DFT results

Crystal; Space group; Functional; Density of states within about 0.2 eV of the Fermi level [states/eV per atom]; Mean Fermi velocity [10⁵ m/s]
Ba2Sb; Fm-3m, cubic; HSEsol; 0.507; 5.054